First-principles data

GGA-PBEsol gives a 2D sheet of Pt1 S2 Se2 Ta1 (remark: doubtful) a work function of 4.75 eV. r²SCAN gives the (100) surface of LaFeIrSi2 (I-4m2) (8.1 Å film) a work function of 3.86 eV. GGA-PBEsol gives the (110) surface of Ti6C3N2 (C2/m) (4.3 Å film) a work function of 3.04 eV. HSE03 predicts that the (11-20) surface of Ti4CuAl3 (R3m) (7.1 Å film) has a work function of 3.52 eV. r2SCAN+SOC predicts that the (001) surface of ZrPdSb (Pnma) (4.0 Å film) has a work function of 3.86 eV. HSE gives the (0001) surface of CrAl3 (P63/mmc) (4.5 Å film) (remark: doubtful) a work function of 4.19 eV. r²SCAN predicts that the (100) surface of BaRuP (P4/nmm) (8.1 Å film) has a work function of 2.95 eV. r²SCAN predicts that a (110)-oriented slab of Rh1 W1 (about 8 Å thick ({100} on the underlying cubic axes), with Ir for the outermost Rh) has a work function of 4.91 eV. r²SCAN predicts that the (10-10) surface of Mg6RhBi2 (P-62m) (14.0 Å film) has a work function of 3.67 eV. GGA-PBEsol predicts that orthorhombic Cu1 Pd8 Si2(001) (Immm) (11.4 Å film) has a work function of 5.14 eV. r2SCAN+SOC gives trigonal C1 Hf1 N1 Zr1(11-20) (P3m1) (4.8 Å film) a work function of 3.41 eV. N12 gives the (100) surface of Sc3Se2S (Immm) (5.6 Å film) a work function of 2.77 eV. HISS predicts that the (100) surface of Pd7AlGe2 (I4/mmm) (4.0 Å film) has a work function of 4.61 eV. GGA-PBEsol gives the (100) surface of Ag5Se2S (Imm2) (4.4 Å film) (remark: doubtful: the cells may differ in a second way, such as a distortion that only some of them made, so their differences needn't come from the stated change) a work function of 5.32 eV. r²SCAN predicts that the (010) surface of Pt3Pd2Ga (C2/m) (12.5 Å film) has a work function of 5.02 eV. r2SCAN+SOC predicts that tetragonal Au3 Cu2 Ge1(110) (P4/mmm) (6.6 Å film) has a work function of 4.93 eV. HSE predicts that tetragonal Pt1 Rh8(110) (I4/mmm) (11.4 Å film) has a work function of 5.22 eV. r²SCAN predicts that a neutral v_Se center (site 2 of 5) in a sheet of Mo4 Nb1 S1 Se9 (30-atom cell) (remark: doubtful) has a work function of 5.52 eV. HSE predicts that monoclinic Al1 Co1 Cu2(010) (C2/m) (8.1 Å film) (remark: doubtful) has a work function of 4.00 eV. HSE predicts that the (110) surface of Ba2Ir3O8 (C2/m) (5.6 Å film) has a work function of 3.36 eV. GGA-PBEsol predicts that tetragonal Mo4 Rh1 V5(101) (P4/mmm) (11.9 Å film) has a work function of 3.79 eV. optB86b-vdW gives the (100) surface of Ca2Pd2Bi (P4/mbm) (11.6 Å film) a work function of 3.14 eV. HISS gives a (100)-oriented slab of Ca1 In1 N1 (about 11 Å thick (on the ordered crystal's own axes), with Tl for the outermost In) a work function of 3.33 eV. GGA-PBEsol gives a (11-20) film of Zr4CSb2As (about 7 Å thick, with P for the outermost Sb) a work function of 3.85 eV. HISS gives a (001)-oriented slab of Ag1 Mg6 Pt5 (about 14 Å thick ({101} on the underlying tetragonal axes), with Cd for the outermost Mg) a work function of 4.53 eV. HSE gives tetragonal Ge2 Pd7 Sn1(100) (I4/mmm) (4.0 Å film) a work function of 4.79 eV. GGA-PBEsol gives tetragonal Fe2 La3 N3 P2(100) (I4/mmm) (3.8 Å film) a work function of 2.54 eV. r2SCAN+SOC gives tetragonal Au1 Hf2 Rh2(101) (P4/mbm) (10.3 Å film) a work function of 3.75 eV. SOGGA predicts that the (001) surface of Zr8Bi (I4/mmm) (8.4 Å film) has a work function of 3.59 eV. optPBE-vdW gives orthorhombic Fe5 Ni1 Pt4(110) (Pmmm) (8.6 Å film) a work function of 5.21 eV. GGA-PBEsol predicts that tetragonal Co1 Ga3 Ni2(110) (P4/mmm) (8.0 Å film) has a work function of 4.86 eV. HSE predicts that tetragonal Ni1 Sn4(100) (P4/nbm) (9.4 Å film) has a work function of 4.35 eV.